First-principles data

Within PET-MAD-S 1.6 (machine-learned potential), ordered Ga₀.₈Al₀.₂Sb [Cm] is found to have a lowest optical phonon frequency at Γ (imaginary shown as negative) of 32.37 1/cm.
Ta8Ru3Cu [P4/mmm] was studied in MACE-MPA-0 (machine-learned potential), where its lowest optical phonon frequency at Γ (imaginary shown as negative) equals 39.66 1/cm.
C₃H₃IN₂O₃ [P2₁/m] (at 3 GPa) was studied in rVV10, where its lowest optical phonon frequency at Γ (imaginary shown as negative) equals 51.25 1/cm.
TaWMo4CoIr [Pmm2] was studied in MACE-MPA-0 (machine-learned potential), where its lowest optical phonon frequency at Γ (imaginary shown as negative) equals 62.25 1/cm.
Within PET-OMat-S (machine-learned potential), Al₃Rh₃Co₂ [P4/mmm] is found to have a lowest optical phonon frequency at Γ (imaginary shown as negative) of 97.95 1/cm.
Within r2SCAN+D3(BJ), C₁₇H₁₃F₃O₅S [P1̄] (at 2 GPa) is found to have a lowest optical phonon frequency at Γ (imaginary shown as negative) of 31.89 1/cm.
Within SevenNet-0 (machine-learned potential), Pb₃SeOI₂ [Cm] is found to have a lowest optical phonon frequency at Γ (imaginary shown as negative) of 16.43 1/cm.
Nb5Al2C2N [R-3m] was studied in PET-OMat-S (machine-learned potential), where its lowest optical phonon frequency at Γ (imaginary shown as negative) equals 72.45 1/cm.
Within PET-OMat-S (machine-learned potential), Ni₄TiGe₅ [P4/mmm] is found to have a lowest optical phonon frequency at Γ (imaginary shown as negative) of -25.91 1/cm.
Al₄BN₄As [R3m] was studied in MACE-MPA-0 (machine-learned potential), where its lowest optical phonon frequency at Γ (imaginary shown as negative) equals 52.93 1/cm.
Ca₂AsH [P4/nmm] was studied in DFT-PBEsol, where its lowest optical phonon frequency at Γ (imaginary shown as negative) equals 91.73 1/cm, its mean high-frequency relative permittivity equals 8.999 and its directionally averaged long-wavelength refractive index equals 3.000.
C₈H₁₈N₂O₄ [C2/m] was studied in r2SCAN+D3(BJ), where its lowest optical phonon frequency at Γ (imaginary shown as negative) equals -84.92 1/cm.
Ti₅LuHfSc [Amm2] was studied in MACE-MPA-0 (machine-learned potential), where its lowest optical phonon frequency at Γ (imaginary shown as negative) equals 61.40 1/cm.
GdC₂ (gadolinium dicarbide) [C2/c] was studied in DFT-r2SCAN, where its lowest optical phonon frequency at Γ (imaginary shown as negative) equals 87.27 1/cm.
AgRb₂Cl [Cmcm] was studied in DFT-r2SCAN, where its lowest optical phonon frequency at Γ (imaginary shown as negative) equals 23.84 1/cm.
C₁₆H₆N₄O₄ [P2₁] (at 3 GPa) was studied in PET-OMAD-S+D3(BJ) (machine-learned potential), where its lowest optical phonon frequency at Γ (imaginary shown as negative) equals 38.80 1/cm.
Ni₃Pd₃GeSi₅ [P4mm] was studied in DFT-HSE06, where its lowest optical phonon frequency at Γ (imaginary shown as negative) equals 71.18 1/cm.
Within PET-OMat-S (machine-learned potential), CuAgBrI [P3m1] is found to have a lowest optical phonon frequency at Γ (imaginary shown as negative) of 28.11 1/cm.
SnSrN₂O₈ [C2/m] was studied in SevenNet-l3i5 (machine-learned potential), where its lowest optical phonon frequency at Γ (imaginary shown as negative) equals -56.16 1/cm.
Within SevenNet-0 (machine-learned potential), Co₂VSi₃ [R3m] is found to have a lowest optical phonon frequency at Γ (imaginary shown as negative) of 82.99 1/cm.
Within SevenNet-0 (machine-learned potential), a free-standing 2D crystal of GeSeTe (-0.5% biaxial strain in its plane) is found to have a lowest optical phonon frequency at Γ (imaginary shown as negative) of 61.49 1/cm.
Within rev-vdW-DF2, Zn₂Ga₂O₅ [P3̄m1] is found to have a lowest optical phonon frequency at Γ (imaginary shown as negative) of 45.71 1/cm.
Tl₄AsP₃S₈Se₈ [C2] was studied in PET-OMat-S (machine-learned potential), where its lowest optical phonon frequency at Γ (imaginary shown as negative) equals 26.33 1/cm.
Within MACE-MPA-0 (machine-learned potential), PbSnSSe [P2/m] is found to have a lowest optical phonon frequency at Γ (imaginary shown as negative) of -73.43 1/cm.
delafossite CuInO2 [R-3m] was studied in MACE-MPA-0 (machine-learned potential), where its lowest optical phonon frequency at Γ (imaginary shown as negative) equals 112.0 1/cm.
SrPbSbBr [R3m] was studied in rev-vdW-DF2, where its lowest optical phonon frequency at Γ (imaginary shown as negative) equals 59.43 1/cm, its photon energy at which the absorption coefficient reaches 10 μm⁻¹ equals 1.590 eV, its 589 nm reflectivity equals 34.67 %, its optical constant n at 589 nm equals 3.646, its extinction coefficient k at 589 nm equals 0.859 and its optical constant n at 193 nm equals 1.095.
Within DFT-r2SCAN, Nb6Pt7 [R-3m] is found to have a lowest optical phonon frequency at Γ (imaginary shown as negative) of 21.87 1/cm.
Within PET-MAD-S 1.6 (machine-learned potential), Ag2BiSbSe4 [Cmme] is found to have a lowest optical phonon frequency at Γ (imaginary shown as negative) of -66.36 1/cm.
Within PET-OMat-S (machine-learned potential), AgTl₃H₄ [Imm2] is found to have a lowest optical phonon frequency at Γ (imaginary shown as negative) of 24.63 1/cm.
Al₂Co₂Si [P3̄m1] was studied in DFT-HSE06, where its lowest optical phonon frequency at Γ (imaginary shown as negative) equals 242.2 1/cm.
VRb₃Te₄ [I4̄3m] was studied in PET-OMAD-S (machine-learned potential), where its lowest optical phonon frequency at Γ (imaginary shown as negative) equals 38.35 1/cm.
Within DFT-PBEsol, Hf6CoTe2 [P-62m] is found to have a lowest optical phonon frequency at Γ (imaginary shown as negative) of 79.67 1/cm.